{"formula": "gas-phase dissociation InCl3(NCMe) → InCl3 + MeCN", "case": "NCMe: acetonitrile", "xc": "ωB97M-V//ωB97X-D3(BJ)", "remark": "not checked against measurements", "bond strength (BDE, 0 K) [eV]": 0.94}
{"formula": "the gas-phase dissociation Co(CO)(NO)(OH2) → Co(CO)(OH2) + NO", "xc": "ωB97M-V//ωB97X-D3(BJ)", "remark": "not checked against measurements; spin-contaminated", "bond strength (BDE, 0 K) [eV]": 1.57}
{"formula": "gas-phase dissociation Al(SiMe3)Cl2 → AlCl2 + SiMe3", "xc": "ωB97M-V//ωB97X-D3(BJ)", "remark": "not checked against measurements", "bond strength (BDE, 0 K) [eV]": 3.18}
{"formula": "CF3Cl → CF2Cl + F (gas phase)", "xc": "r²SCAN-D4//ωB97X-D3(BJ)", "remark": "not checked against measurements", "bond strength (BDE, 0 K) [eV]": 5.09}
{"formula": "the gas-phase dissociation Mo(tBu)Cl5 → Mo(tBu)Cl4 + Cl", "xc": "ωB97M-V//ωB97X-D3(BJ)", "remark": "not checked against measurements; the neutral has a lower form", "bond strength (BDE, 0 K) [eV]": 1.18}
{"formula": "Ti + I dissociation channel of the isolated TiI molecule", "xc": "PBE0-D3(BJ)//ωB97X-D3(BJ)", "remark": "not checked against measurements; includes a large, rough spin-orbit shift; a ground state's spin is unsure", "bond strength (BDE, 0 K) [eV]": 3.34}
{"formula": "gas-phase dissociation ZrCl2(NEtMe) → ZrCl(NEtMe) + Cl", "xc": "B2GP-PLYP-D3(BJ)//ωB97X-D3(BJ)", "remark": "not checked against measurements; a ground state's spin is unsure", "bond strength (BDE, 0 K) [eV]": 5.46}
{"formula": "gas-phase dissociation BMeCl → BCl + CH3", "xc": "B2GP-PLYP-D3(BJ)//ωB97X-D3(BJ)", "remark": "not checked against measurements", "bond strength (BDE, 0 K) [eV]": 2.82}
{"formula": "SnF(NH2)3 → Sn(NH2)3 + F (gas phase)", "xc": "B2GP-PLYP-D3(BJ)//ωB97X-D3(BJ)", "remark": "not checked against measurements", "bond strength (BDE, 0 K) [eV]": 4.97}
{"formula": "gas-phase dissociation Mo(EtCp)(CO)2 → Mo(EtCp)(CO) + CO", "xc": "B2GP-PLYP-D3(BJ)//ωB97X-D3(BJ)", "remark": "not checked against measurements; spin-contaminated", "bond strength (BDE, 0 K) [eV]": 2.21}
{"formula": "gas-phase dissociation MoO2(OMe) → MoO(OMe) + O", "xc": "PBE0-D3(BJ)//ωB97X-D3(BJ)", "remark": "not checked against measurements", "bond strength (BDE, 0 K) [eV]": 6.11}
{"formula": "gas-phase dissociation Ta(NtBu)Cl → Ta(NtBu) + Cl", "xc": "PBE0-D3(BJ)//ωB97X-D3(BJ)", "remark": "not checked against measurements", "bond strength (BDE, 0 K) [eV]": 4.61}
{"formula": "CH2FCH2 → C2H3F + H (gas phase)", "case": "parent molecule: 2-fluoroethyl radical", "xc": "B2GP-PLYP-D3(BJ)//ωB97X-D3(BJ)", "remark": "not checked against measurements", "bond strength (BDE, 0 K) [eV]": 1.37}
{"formula": "gas-phase dissociation Si(tBu)Cl2 → Si(tBu)Cl + Cl", "xc": "CCSD(T)//ωB97X-D3(BJ)", "remark": "not checked against measurements", "bond strength (BDE, 0 K) [eV]": 3.38}
{"formula": "the gas-phase dissociation InFBr → InF + Br", "xc": "r²SCAN-D4//ωB97X-D3(BJ)", "remark": "not checked against measurements", "bond strength (BDE, 0 K) [eV]": 1.50}
{"formula": "TiCl4(AsH3) → TiCl3(AsH3) + Cl (gas phase)", "xc": "PBE0-D3(BJ)//ωB97X-D3(BJ)", "remark": "not checked against measurements", "bond strength (BDE, 0 K) [eV]": 3.31}